Simulation summary

DFT-PBEsol run on Ba2CoCuN2 (Pmmm) finished: net magnetic moment = 0.00 μB/atom